Within r2SCAN ΔSCF on r2SCAN+rVV10 geometries, a surface Ta atom (bonded to H and 10 Ta, and to C of the adsorbate; 0.2 Å above the adsorbate-free surface's top heavy atom; one of 2 alike) beside reacted Ru(EtCp)2 (split into C14H17Ru (on Ta) and H (on Ta)) on clean (110) surface of tantalum (coverage = 0.81/nm2) (remark: its lab check passed, but had no case like this; other products may be lower) is found to have a Ta 4f7/2 core-level binding energy (CLBE, Fermi-level reference, aligned to one measured peak) of 22.06 eV, a Ta 4f7/2 binding energy shift relative to the substrate peak of 0.49 eV, an initial-state part of BE(Ta 4f7/2) − BE(substrate Ta 4f7/2) of 0.57 eV and a final-state relaxation term in BE(Ta 4f7/2) − BE(substrate Ta 4f7/2) of -0.08 eV.